First-principles data

baddeleyite-type hafnium(IV) oxide, Nb<sub>Hf</sub>–Sc<sub>Hf</sub> center, charge +1, spin 1/2, about C1 symmetry, nucleus: Sc with 7 O at 2.12 to 2.28 Å, part of the defect, 2.19 Å from the atom with the most spin
functional: r2SCAN on HSE06 geometries
Voronoi spin population of the atom: -0.009 electrons

3C-carborundum, Co<sub>Si</sub>, 3C polytype, charge 0, spin 1/2, about Cs symmetry, nucleus: Co with 4 C at 1.93 to 1.94 Å, part of the defect and with the most spin
functional: DD-PBE0 on HSE06 geometries
Voronoi spin population of the atom: 1.020 electrons